formula  space group  system  functional  remark  result
Si (Fd-3m) doped with 1.56 at.% substitutional Mn (7.7×10²⁰ cm⁻³)  -  periodically repeated neutral impurity with -43m point symmetry, at the pure host's r2SCAN lattice constants, SOC not included  HSE06 on r2SCAN geometries  not checked against measurements; the valence band edge is ill-defined  first moment of the lowest minority-spin Mn d conduction-band level above the VBM 1.90 eV; lower edge of the lowest minority-spin Mn d band in the conduction band relative to the VBM 1.90 eV; top of the lowest Mn d level for minority spin inside the conduction band, VBM-referenced 1.90 eV; lowest minority-spin CB Mn d level occupation 0.0 %; Mn weight of the lowest minority-spin Mn d level in the conduction band 29 %
initially bare Si(100), with buckled dimers (p(2×2)), then modified (added Br: 13.5 per nm²)  -  recoil ejection of SiBr3 from the surface, kick along the outward normal to the group SiBr3 as a whole, which has 1 Si-Si bond to the surface and whose Si lies 2.04 Å below the highest atom, 1.18 nm² cell at 0 K, one trajectory after a recoil of 2.562 eV, the departing fragment being the kicked atoms with any ligands that hung on them, less any that have broken away  r2SCAN molecular dynamics  -  surface-normal kinetic energy of the escaping fragment at 739.12 fs 0.13 eV
Mo((CH3)3CN)2(N(CH3)2)2 adsorbed on Si-terminated tetragonal MoSi2(112) precovered with 4.8 Cl per nm²  -  slab cell with a surface area of 1.65 nm²  optB88-vdW//rev-vdW-DF2  the same calculation in rev-vdW-DF2 missed its lab check on clean surfaces; the surface itself rearranges; the layer rearranges into a higher form than its reference, and a lower one may exist; it binds differently on the clean surface  adsorption energy difference from the bare surface (positive if weaker) 1.38 eV
orthorhombic HfO2  #29  Al–H defect pair (Al_Hf–H_i), charge -1, spin 1/2, about C1 symmetry, nucleus: Hf with 7 O at 2.05 to 2.23 Å, 3.44 Å from the atom with the most spin  HSE  hardly checked against measurements for such a metal; this charge is never the stable one; the electron may be partly the host's own; the orbital term is left out, and may be large; the isotropic part lacks core polarization  isotropic hyperfine coupling constant of ¹⁷⁷Hf 31.4 MHz; axial part (A∥ − A_iso)/2 of the ¹⁷⁷Hf hyperfine tensor -0.91 MHz